germanium (100) surface, 2×1 dimer reconstruction, with one hydrogen atom on each dimer atom, reaction Ge-H* + HfCl4 → Ge-Cl* + HfHCl3, lateral cell area 1.28 nm², under 10 Pa of gas
functional: transition-state theory on rev-vdW-DF2//r2SCAN+rVV10
remark: not checked against measurements
Arrhenius activation energy of desorption of the gaseous product (250 °C): 0.56 eV
log10 of the rate constant of desorption of the gaseous product in s⁻¹ (250 °C): 12.0

unpassivated (010)-oriented NiSi (Pnma axes, with b the smallest lattice constant), reaction Mo(CO)6 → MoC5O5* + CO*, 1.13 nm² surface unit cell
functional: r2SCAN+rVV10
remark: the slab has a lower form
Mo-C distance at the transition state (a bond that the reaction breaks): 2.10 Å
lower bound on the transition state's imaginary frequency: 49 cm-1
zero-point correction to the transition-state energy (relative to the separated reactants): -0.01 eV

clean TiN(100), reaction Mo(cht)(CO)3 → C10H7MoO3* + H* (by C-H scission, on the surface's metal atoms; Mo(cht)(CO)3 = tricarbonyl(cycloheptatriene)molybdenum) at a full inhibitor layer of 3-hexyne (bound by hexyne → C6H9* + ½ H2; 2.8 per nm²), less one molecule per cell,, lateral cell area 1.78 nm², under 10 Pa of gas
functional: transition-state theory on r2SCAN+rVV10
remark: not checked against measurements; from a constrained structure, not a true saddle; its electronic state is in doubt; other bonds change too; with estimated vibrations
Arrhenius activation energy of the reaction from the adsorbed state (250 °C): 1.57 eV
log10 of the prefactor of the reaction from the adsorbed state in s⁻¹ (250 °C): 13.1
log10 of the rate constant of the reaction from the adsorbed state in s⁻¹ (250 °C): -2.0

clean (0001) facet of Ru, reaction Si(OH)(OtBu)3 → C12H27O4Si* + H* (by O-H scission; Si(OH)(OtBu)3 = tris(tert-butoxy)(hydroxy)silane) at a full inhibitor layer of butanethiol (bound by BuSH → C4H9S* + ½ H2; 5.7 per nm²), less one molecule per cell,, 1.57 nm² surface unit cell
functional: rev-vdW-DF2//r2SCAN+rVV10
remark: not checked against measurements; a structure isn't fully relaxed; a surface atom is drawn up, over an unknown barrier; from a constrained structure, not a true saddle; the inhibitors move aside, over an unknown barrier
transition-state energy (relative to the separated reactants): 5.85 eV
activation barrier (from the adsorbed state): 6.51 eV
shift of the transition-state energy by the inhibitor (inhibited less uninhibited surface, each at its best site): 6.71 eV

a-HfO2 with an OH site density of 6.7 sites/nm², trimethylindium adsorbed on a full inhibitor layer of butanethiol (bound by BuSH + OH* → C4H9S* + H2O; 3.3 per nm²), less one molecule per cell,, 1.19 nm² surface unit cell
functional: transition-state theory on ωB97M-V//r2SCAN+rVV10
remark: not checked against measurements; one patch of a glass that a learned potential made; with estimated vibrations
Arrhenius activation energy of molecular desorption (250 °C): 1.11 eV
log10 of the rate constant of molecular desorption in s⁻¹ (150 °C): 5.7
log10 of the rate constant of molecular desorption in s⁻¹ (250 °C): 8.2
log10 of the rate constant of molecular desorption in s⁻¹ (350 °C): 9.9

methylated amorphous SiO2 (a model of SiOCH), with 2.8 Si-CH3 and 1.4 OH per nm², H2 adsorbed on a full inhibitor layer of butyltrihydroxysilane (bound by Si(nBu)(OH)3 → SiC4H11O3* + H*; 2.8 per nm²), 1.45 nm² cell
functional: r2SCAN+rVV10
remark: this method missed its lab check on layers' densities and losses; one patch of a glass that a learned potential made; the slab may have a lower form
molecular adsorption energy (negative if bound): -0.10 eV

a-Al2O3 with an OH site density of 7.2 sites/nm², MoO2Cl2 adsorbed on a full inhibitor layer of (dimethylamino)dimethyl(3,3,3-trifluoropropyl)silane (bound by SiMe2(C2H4CF3)(NMe2) + H* → SiC5H10F3* + C2H7N; 1.8 per nm²), 1.11 nm² surface unit cell
functional: transition-state theory on optB88-vdW//r2SCAN+rVV10
remark: not checked against measurements; one patch of a glass that a learned potential made; the slab has a lower form; with estimated vibrations
log10 of the rate constant of molecular desorption in s⁻¹ (250 °C): 12.4

clean (111) facet of Cu, reaction C4H3S* + H2O → thiophene + OH* at a full inhibitor layer of thiophene (bound by thiophene → C4H3S* + ½ H2; 4.7 per nm²), lateral cell area 1.48 nm², under 10 Pa of gas
functional: transition-state theory on rev-vdW-DF2//r2SCAN+rVV10
remark: r2SCAN+rVV10 missed its lab check on layers' densities and losses; a higher saddle may lie on the way; the reference surface relaxed to a lower form; the surface rearranged as it relaxed
log10 of the reverse rate constant in s⁻¹ (250 °C): 0.1
log10 of the reaction probability per collision (250 °C): -10.4

clean (110) facet of W, reaction Ru(tmm)(CO)3 → C7H5O3Ru* + H* (by C-H scission; Ru(tmm)(CO)3 = tricarbonyl(trimethylenemethane)ruthenium) at a full inhibitor layer of pyridine (bound by pyridine → C5H4N* + ½ H2; 4.7 per nm²), less one molecule per cell,, lateral cell area 1.48 nm², under 10 Pa of gas
functional: transition-state theory on r2SCAN+rVV10
remark: not checked against measurements; the inhibitors move aside, over an unknown barrier; the top may be a constrained point on the way into the layer; with estimated vibrations
Arrhenius activation energy of the reaction from the adsorbed state (250 °C): 0.45 eV
log10 of the rate constant of the reaction from the adsorbed state in s⁻¹ (250 °C): 6.0
log10 of the reverse rate constant in s⁻¹ (250 °C): 4.2
log10 of the reaction probability per collision (250 °C): -4.5

Si0.5Ge0.5(100) with OH on each dimer's Si and H on its Ge, on alternate sides of the row, reaction MoO2Cl2 → MoOCl2(H)* + O* (in which the surface's Si-Ge bond parts, with what it took from the surface in brackets, with further changes of bonds), lateral cell area 1.22 nm², under 10 Pa of gas
functional: transition-state theory on optB88-vdW//r2SCAN+rVV10
remark: r2SCAN+rVV10 missed its lab check on sticking probabilities; a lower, reacted state exists; one random arrangement of the alloy; other bonds change too; the product can fall back, so it assumes a further step that takes 1 s; with estimated vibrations
log10 of the net rate per site in s⁻¹, ignoring competing reactions (150 °C): -1.0
log10 of the net rate per site in s⁻¹, ignoring competing reactions (250 °C): -1.1
log10 of the net rate per site in s⁻¹, ignoring competing reactions (350 °C): -2.0
log10 of the net rate per site in s⁻¹, ignoring competing reactions (450 °C): -3.7

hydroxylated monoclinic ZrO2(-111), with 4.5 bridging OH per nm², reaction [C2H5O]* + Ru(tmm)(CO)3 → [C2H5O]Ru(tmm)(CO)2* + CO (Ru(tmm)(CO)3 = tricarbonyl(trimethylenemethane)ruthenium) at a full inhibitor layer of ethanol (bound by EtOH + OH* → C2H5O* + H2O; 4.5 per nm²), 1.33 nm² cell
functional: HSE06-D3(BJ)//r2SCAN+rVV10
remark: not checked against measurements
reaction energy (from the separated reactants to the adsorbed products): 1.26 eV
reaction energy (from the separated reactants to the separated products): 1.28 eV

a-InGaZnO4 with an OH site density of 6.9 sites/nm², tricarbonyl(2,3-dimethylbutadiene)ruthenium adsorbed, 1.16 nm² surface unit cell
functional: transition-state theory on HSE06-D3(BJ)//r2SCAN+rVV10
remark: not checked against measurements; one patch of a glass that a learned potential made; the slab has a lower form
Arrhenius activation energy of molecular desorption (250 °C): 0.85 eV
log10 of the rate constant of molecular desorption in s⁻¹ (150 °C): 7.9
log10 of the rate constant of molecular desorption in s⁻¹ (250 °C): 9.8
log10 of the rate constant of molecular desorption in s⁻¹ (350 °C): 11.1
log10 of the rate constant of molecular desorption in s⁻¹ (450 °C): 12.0

a-WO3 with 4.1 OH/nm² (W native oxide model), reaction O-H* + MoO2Cl2 → O-MoO2Cl* + HCl at a full inhibitor layer of butylphosphonic acid (bound by BuPO3H2 + OH* → PC4H10O3* + H2O; 1.4 per nm²), less one molecule per cell,, 1.46 nm² surface unit cell
functional: ωB97M-V//r2SCAN+rVV10
remark: not checked against measurements; a lower path may exist; from a constrained structure, not a true saddle; one patch of a glass that a learned potential made; the constraint may raise the top
transition-state energy (relative to the separated reactants): 0.00 eV
activation barrier (from the adsorbed state): 0.73 eV
shift of the transition-state energy by the inhibitor (inhibited less uninhibited surface, each at its best site): 0.21 eV

amorphous MoO3 with 4.1 OH per nm² (a model of molybdenum's native oxide), reaction Ru(tmm)(CO)3 → Ru(tmm)(CO)2* + CO (Ru(tmm)(CO)3 = tricarbonyl(trimethylenemethane)ruthenium) at a full inhibitor layer of butylphosphonic acid (bound by BuPO3H2 + OH* → PC4H10O3* + H2O; 3.4 per nm²), less one molecule per cell,, 1.46 nm² cell, gas at 10 Pa
functional: transition-state theory on HSE06-D3(BJ)//r2SCAN+rVV10
remark: not checked against measurements; a structure isn't fully relaxed; from a constrained structure, not a true saddle; one patch of a glass that a learned potential made; the reference layer relaxed to a lower form; with estimated vibrations
log10 of the rate constant of the reaction from the adsorbed state in s⁻¹ (250 °C): -9.7

clean (110) facet of Mo, tris(tert-butoxy)(hydroxy)silane adsorbed on a full inhibitor layer of (dimethylamino)trimethylsilane (bound by SiMe3(NMe2) → SiC5H14N* + ½ H2; 2.0 per nm²), less one molecule per cell,, 1.54 nm² surface unit cell
functional: transition-state theory on rev-vdW-DF2//r2SCAN+rVV10
remark: not checked against measurements; with estimated vibrations
Arrhenius activation energy of molecular desorption (250 °C): 1.11 eV
log10 of the rate constant of molecular desorption in s⁻¹ (150 °C): 7.3
log10 of the rate constant of molecular desorption in s⁻¹ (250 °C): 9.9
log10 of the rate constant of molecular desorption in s⁻¹ (350 °C): 11.6

H-terminated 4H-SiC(0001) (one H per surface Si atom), reaction Ru(tmm)(CO)3 → Ru(tmm)(CO)2* + CO (Ru(tmm)(CO)3 = tricarbonyl(trimethylenemethane)ruthenium), 0.98 nm² surface unit cell
functional: rev-vdW-DF2//r2SCAN+rVV10
remark: not checked against measurements; on the hexagonally stacked one of this polytype's two terraces
reaction energy (from the separated reactants to the adsorbed products): 1.04 eV
reaction energy (from the separated reactants to the separated products): 1.18 eV
desorption energy of the gaseous product: 0.14 eV

wurtzite-type CoO(0001) surface with a bridging OH coverage of 5.7 nm⁻² (model of the native oxide of Co), reaction Mo(PhEt)2 → C16H19Mo* + H* (by C-H scission; Mo(PhEt)2 = bis(ethylbenzene)molybdenum), lateral cell area 1.40 nm², under 10 Pa of gas
functional: transition-state theory on rev-vdW-DF2//r2SCAN+rVV10
remark: this method missed its lab check on sticking probabilities; a lower path may exist; a spin crossing wasn't calculated; a structure isn't fully relaxed; the product can fall back, so it assumes a further step that takes 1 s; this method nearly closes the oxide's gap; with estimated vibrations
log10 of the net rate per site in s⁻¹, ignoring competing reactions (150 °C): -19.1
log10 of the net rate per site in s⁻¹, ignoring competing reactions (250 °C): -18.1
log10 of the net rate per site in s⁻¹, ignoring competing reactions (350 °C): -17.4
log10 of the net rate per site in s⁻¹, ignoring competing reactions (450 °C): -16.9

(NH2 + H)/Si(100)-(2×1) (1 NH2 and 1 H per dimer, all NH2 on the same side of the row), reaction Mo(CO)6 → Mo(CO)5* + CO, lateral cell area 1.18 nm², under 10 Pa of gas
functional: transition-state theory on ωB97M-V//r2SCAN+rVV10
remark: r2SCAN+rVV10 missed its lab check on sticking probabilities
log10 of the net rate per site in s⁻¹, ignoring competing reactions (150 °C): -11.5
log10 of the net rate per site in s⁻¹, ignoring competing reactions (250 °C): -9.4
log10 of the net rate per site in s⁻¹, ignoring competing reactions (350 °C): -7.9
log10 of the net rate per site in s⁻¹, ignoring competing reactions (450 °C): -6.8

amorphous Si3N4 with 4.3 NH2 and 4.3 NH per 100 Å² of surface, triisobutylaluminium adsorbed, 2.33 nm² surface unit cell
functional: transition-state theory on r2SCAN+rVV10
remark: not checked against measurements; one patch of a glass that a learned potential made; the slab has a lower form
Arrhenius activation energy of molecular desorption (250 °C): 1.88 eV
log10 of the prefactor of molecular desorption in s⁻¹ (250 °C): 20.0
log10 of the rate constant of molecular desorption in s⁻¹ (150 °C): -2.4
log10 of the rate constant of molecular desorption in s⁻¹ (250 °C): 1.9
log10 of the rate constant of molecular desorption in s⁻¹ (350 °C): 4.8
log10 of the rate constant of molecular desorption in s⁻¹ (450 °C): 6.9

hydroxylated (0001) face of hexagonal wurtzite ZnO with OH in bridging positions at 5.6 groups per nm², reaction MoCl5 → MoCl3* + Cl* + Cl* (in which further bonds part too), lateral cell area 1.08 nm², under 10 Pa of gas
functional: transition-state theory on optB88-vdW//r2SCAN+rVV10
remark: r2SCAN+rVV10 missed its lab check on sticking probabilities; a lower path may exist; includes a rearrangement of the surface; other bonds change too; the polar slab has an unscreened field
log10 of the net rate per site in s⁻¹, ignoring competing reactions (150 °C): 4.2
log10 of the net rate per site in s⁻¹, ignoring competing reactions (250 °C): 4.1
log10 of the net rate per site in s⁻¹, ignoring competing reactions (350 °C): 4.1
log10 of the net rate per site in s⁻¹, ignoring competing reactions (450 °C): 4.1